First-principles data

Calculations on wurtzite Al0.75Sc0.25N doped with 2.08% Lu on the cation sites (stress-free, Al35Sc12LuN48 SQS supercell, one configuration) with r2SCAN+rVV10 yield an effective coordination number of Al of 4.0, a mean bond length of Al of 1.904 Å, an effective coordination number of Sc of 4.0, a mean bond length of Sc of 2.074 Å, an effective coordination number of Lu of 4.0 and a mean bond length of Lu of 2.134 Å.
With r2SCAN, we obtain for TiN (space group Fm-3m) (under a constant hydrostatic tension of 2 GPa, in shear on (110) along [1-10], other stresses relaxed, stress and strain counted from the hydrostatic state) a volume change (at 1.4% shear strain) of 0.0 %, a volume change (at 3.5% shear strain) of 0.2 %, a volume change (at 7% shear strain) of 0.8 % and a volume change (at 10.5% shear strain) of 1.8 %.
Calculations on the intermediate in the aqueous cleavage of the Si-C bond of Si(OH)3-CH2NH2 (a cluster model of a low-k film, as made or after a plasma) by water (3 further explicit waters, in pure water, associative path; at this point: adduct) with ωB97M-V/SMD//B3LYP-D4 yield a Si-C Wiberg bond order (bond to the leaving group) of 0.68, an intrinsic atomic orbital charge on the central Si of 1.77 e and an intrinsic atomic orbital charge on the leaving C of -0.58 e.
With scalar-relativistic r2SCAN, we obtain for an isolated pair of neutral Cd and Bi atoms (lowest electronic state found, head-on collision, by centre-of-mass energy) (remark: not checked against measurements) a distance of closest approach (at 300 eV) of 1.034 Å, a distance of closest approach (at 1000 eV) of 0.773 Å and a distance of closest approach (at 3000 eV) of 0.568 Å.